Calculated properties

At the r2SCAN meta-GGA level, Nb3Ir(221) (Pm-3n) shows a surface energy of 2.9 J m⁻². At the r2SCAN meta-GGA level, ZrMoO5(130) (C2/c) shows a surface energy of 0.6 J m⁻². At the r2SCAN+rVV10 level, the (010) surface plane of yttrium metaborate (YB3O6) (Pbcn) shows a surface energy of 0.9 J m⁻². At the r2SCAN meta-GGA level, the (112) surface of Co2TaGe (I4/mmm) shows a surface energy of 1.7 J m⁻². At the r2SCAN+rVV10 level, the (010) surface plane of arsenic anhydride (As2O5) (C2/c) shows a surface energy of 0.6 J m⁻². According to rev-vdW-DF2, Bi13Te12Se4Cl8(0001) (R-3m) has a surface energy of 0.1 J m⁻². At the r2SCAN meta-GGA level, CaLaLuO2F4(01-11) (P3m1) shows a surface energy of 0.6 J m⁻². According to r2SCAN meta-GGA, BaPtAs2(001) (Cmcm) has a surface energy of 0.6 J m⁻². According to DFT (PBEsol), Ta7WSi16(01-11) (P3121) has a surface energy of 2.3 J m⁻². According to r2SCAN meta-GGA, Ca9Y2O12(10-1) (C2/m) has a surface energy of 0.8 J m⁻². According to r2SCAN meta-GGA, the (001) surface plane of nickel monoboride (NiB) (Pnma) (spin-paired calculation) has a surface energy of 2.0 J m⁻². According to r2SCAN meta-GGA, Ti7Ir6Pt3N3(210) (Pm-3m) has a surface energy of 2.4 J m⁻².